DFT results

r2SCAN+SOC predicts that CaZnPb (P63mc) has a calculated electronic band gap of 0.00 eV.

r2SCAN+SOC gives LaIrGeN (P4/nmm) a calculated electronic band gap of 0.00 eV.

GGA-PBEsol gives LuAlF6 (Fm-3m) a calculated electronic band gap of 6.84 eV.

HSE gives the tetragonal Be3ZnO4 (100) surface (I-42m) (10.0 Å film) a calculated electronic band gap of 1.92 eV.

r²SCAN predicts that hexagonal CaAgP (P-62m) has a calculated electronic band gap of 0.00 eV.

HSE predicts that a (110)-oriented slab of ScIrGa2 (about 8 Å thick (on the ordered crystal's own axes)) has a calculated electronic band gap of 0.00 eV.

r²SCAN predicts that the monoclinic IrBiO4 (001) surface (P21/c) (7.3 Å film) has a calculated electronic band gap of 0.00 eV.

TM predicts that tetragonal K2TeBr4 (I4/mmm) has a calculated electronic band gap of 1.80 eV.